DFT results

Within SG4, Cd3La4Ge [P4/mmm] is found to have a volume of 28 Å³ per atom.